- Mn1 Sb4 (P21/c, #14): r2SCAN+rVV10 crystallographic density Dx 6.33 g cm⁻³, energy above the lowest-energy combination of other phases 90 meV per atom, cohesive energy 2.93 eV/atom, DOS at the Fermi level 0.32 per eV per atom
- HgCd4O5 (I4/m): r²SCAN atomic volume 13 Å³/atom